Calculated properties

Crystal, Space group, Case, Functional, Remark, Result, experiment
MnAu2, I4/mmm, ε_biax = +3% in the (001) plane, GGA-PBEsol, doubtful, lattice constant c 8.417 Å; longest distance from Mn to its first shell of neighbours 2.835 Å, "unstrained MnAu2 (MoSi2 type, I4/mmm): a = 3.37, c = 8.78 Å"
TiReSSe3, P3m1, -, LDA, -, calculated band gap 0.00 eV, -
Zn6S2Se3Te, P3m1, -, Stillinger-Weber (force field), without LO-TO splitting, highest zone-center phonon 430 cm-1, -
BaInAlO4, R3m, -, MACE-MPA-0 (machine-learned potential), -, volume 14.7 Å³/atom, -